According to r2SCAN+rVV10//rev-vdW-DF2, the reaction CH3NH2* → CH2NH2* + H* on Si-terminated NbSi2(10-12) (remark: not checked against measurements; the surface itself rearranges) has a reaction energy with each species adsorbed separately of -0.27 eV.
At the DD-PBE0 on HSE06 geometries level, the N-Li pair (N_O–Li_Zn) in Ga1 In1 O4 Zn1 (P2/m) (Ga and Zn ordered in rows, charge +1, spin 1/2, on the O site with 2 Ga and 2 Zn at a mean 2.03 Å, about C1 symmetry, nucleus: N with 1 O at 1.35 Å and 2 Ga at 1.90 to 2.10 Å, part of the defect and with the most spin) (remark: this charge is never the stable one) shows an isotropic part of the nitrogen-14 hyperfine tensor of 20.4 MHz, a ¹⁴N anisotropic hyperfine constant b (A∥ = a + 2b) of 27.4 MHz, a ¹⁴N quadrupole coupling constant e²qQ/h of -4.70 MHz and a N↑ − N↓ in the atom's Voronoi cell of 0.517 electrons.